TeZn, N interstitial migration, q=0, unpaired electrons: 1 by DFT-r2SCAN (remark: The search reached its limit of time before it had tried every likely hop, so a lower path is likelier than usual) => migration barrier for 3D diffusion 0.80 eV
monoclinic HfO2, diffusion of the Y_Hf-V_Hf complex, q=-5 by DFT-r2SCAN (remark: The guest and the vacancy have formal charges of one sign, so they may repel, and be kept together only by the definition; this method missed its lab check) => Em along [0 0 1] 2.60 eV
bulk 2H-Se2W (P63/mmc), Mn interstitial migration, q=+2, unpaired electrons: 5 by DFT-HSE06 => Em in the (0 0 1) plane 0.79 eV
SiC, K migration by the interstitial mechanism, 3C, charge +1, unpaired electrons: 2 by DFT-HSE06 (remark: If the spin changes on the way, to 0 unpaired electrons, the barrier in r2SCAN could be as low as 1.42 eV; If the spin changes on the way, to 0 unpaired electrons, the barrier in HSE06 could be as low as 1.24 eV; this method missed its lab check) => activation energy for 3D migration 1.62 eV
tetragonal OSn (P4/nmm), W interstitial migration, q=+3, unpaired electrons: 1 by DFT-r2SCAN (remark: r2SCAN's barrier changed by +0.41 eV from the smaller supercell to the larger, so it may not be converged in the cell's size) => Em in the (0 0 1) plane 2.25 eV
θ-Al2O3, diffusion of the Mg_Al-V_Al complex, q=-4 by RPA+ on r2SCAN's orbitals (remark: this method missed its lab check) => Em along [0 1 0] 2.71 eV
MgO, P migration by the interstitial mechanism, rock-salt, charge +3 by RPA+ on HSE06's orbitals (remark: this method missed its lab check) => activation energy for 3D migration 1.97 eV
BAs, F migration by the interstitial mechanism, zinc-blende, charge -1 by RPA+ on r2SCAN's orbitals (remark: this method missed its lab check) => activation energy for 3D migration 0.89 eV
bixbyite In2O3, vanadium interstitial migration, q=+5 by RPA+ on r2SCAN's orbitals (remark: this method missed its lab check) => activation energy for 3D migration 1.59 eV
L12 CuNi3, Ni vacancy hopping, path: the easiest by r2SCAN on a learned potential's paths => migration barrier 1.17 eV
D019 Ir3Mo, Ir vacancy hopping, path: the easiest by r2SCAN on a learned potential's paths => migration barrier 3.13 eV
AlAs, Br interstitial migration, q=-1 by CCSD(T) embedded in RPA+ (remark: not checked against measurements) => activation energy for 3D migration 0.69 eV
GaSb, Cl interstitial migration, q=-1 by RPA+ on r2SCAN's orbitals (remark: not checked against measurements) => activation energy for 3D migration 1.09 eV
bulk 2H-MoS2, Cu interstitial migration, q=+1 by DFT-r2SCAN (remark: this method missed its lab check) => Em in the (0 0 1) plane 0.46 eV
rhombohedral AlLaO3, N interstitial migration, q=-1 by RPA+ on r2SCAN's orbitals (remark: this method missed its lab check) => activation energy for 3D migration 1.22 eV
InPd5Se (P4/mmm), Se vacancy hopping, path: the easiest by r2SCAN on a learned potential's paths => migration barrier 2.24 eV
zincblende BN, Fe interstitial migration, q=+2 by DFT-HSE06 (remark: At the highest saddle the closed shell isn't the lowest electronic state; this method missed its lab check) => activation energy for 3D migration 3.68 eV
CaF2 (Fm-3m), In migration by the vacancy mechanism, fluorite-type, on Ca's site, paired with a vacancy of Ca, charge -1 by DFT-HSE06 => migration barrier for 3D diffusion 2.28 eV, highest transition state energy for dopant hopping 2.28 eV
Ba2CuO3 (Immm), Ba migration by the interstitial mechanism, charge: 2, path: the easiest by r2SCAN on a learned potential's paths => migration barrier 1.39 eV
rutile O2Ti (P42/mnm), Pt interstitial migration, q=+2 by DFT-r2SCAN => Em along [0 0 1] 1.04 eV, 3D migration energy Em (upper bound) 1.60 eV
tetragonal O2Zr, Cl interstitial migration, q=-1 by DFT-r2SCAN (remark: The r2SCAN search in the smaller supercell gave a path whose top lies 0.7 eV above this path's highest saddle in that same cell; With this defect the whole of the smaller supercell can distort from the tetragonal structure, and fall in r2SCAN by 1.8 eV; The lowest form's or the saddle's largest moves, in the smaller cell and then in HSE06, add up to over 0.8 Å, so HSE06's value is less sure; this method missed its lab check) => Em in the (0 0 1) plane 0.95 eV
Si, Ta interstitial migration, q=+1, unpaired electrons: 2 by RPA+ on HSE06's orbitals => activation energy for 3D migration 2.40 eV
OZn, P interstitial migration, q=+3 by DFT-r2SCAN (remark: In r2SCAN a form with the displaced host atom further from the guest, or the host further rearranged, lies up to 0.3 eV below the lowest compact form; At the lowest form or the saddle a carrier is only weakly bound, and spreads over much of the supercell) => Em in the (0 0 1) plane 1.37 eV, 3D migration energy Em (upper bound) 1.66 eV
InGaZnO4 (P2/m), As migration by the interstitial mechanism, ordered crystalline, charge +3 by DFT-r2SCAN => Em along [0 1 0] 1.50 eV, upper-bound estimate of the (0 0 1) in-plane migration energy barrier 1.75 eV, 3D migration energy Em (upper bound) 3.40 eV